Calculated properties

We ran binary-encounter-Bethe (BEB) theory on Hartree-Fock orbitals with an ωB97M-V threshold on gaseous CoF(CO) (name: carbonylfluorocobalt) (remark: not checked against measurements) and found that its σ_ion (total, electron impact, 10 eV) is 0.0127 Å², its σ_ion (total, electron impact, 12 eV) is 0.124 Å² and its σ_ion (total, electron impact, 15 eV) is 0.378 Å².
When an O atom (bonded to 3 In and 1 Ga; 2.77 Å from the defect) at an O vacancy with one H 3.6 Å away (charge -1; as H on metal; the missing O was bonded to 2 In and 1 Zn; the metals nearest to the vacant site are In at 1.6 Å, In at 2.1 Å, In at 2.2 Å, Zn at 2.6 Å and Zn at 3.1 Å) in amorphous phase of In-Ga-Zn-O with 3:1:1 cation stoichiometry is calculated with r²SCAN (remark: such values missed their lab check; a learned potential made the glass; it may ionize in a larger cell; metals trap two of the electrons, and in HSE06 such forms are almost never as stable as charge +1), the ¹⁷O QCC (C_Q) is -1.97 MHz and the EFG asymmetry parameter η is 0.40.
When a defect pair of Zr-site Ga and Zr-site Sc in baddeleyite (ZrO₂) (charge -1, spin 1/2, about C1 symmetry, nucleus: Zr with 7 O at 2.05 to 2.28 Å, 2.28 Å from the atom with the most spin) is calculated with DD-PBE0 on HSE06 geometries (remark: this charge is never the stable one; the isotropic part lacks core polarization), the Zr-91 spin-dipolar hyperfine constant A_dip (A∥ = A_iso + 2A_dip) is 0.57 MHz.
When a Zn atom (bonded to 4 O at 1.87 to 2.14 Å) in amorphous In-Ga-Zn oxide (In:Ga:Zn = 1:3:6) (defect-free, quenched sample 7) is calculated with r²SCAN with semicore states (remark: such values missed their lab check; a learned potential made the glass), the ⁶⁷Zn quadrupole coupling constant (C_Q) is -31.3 MHz.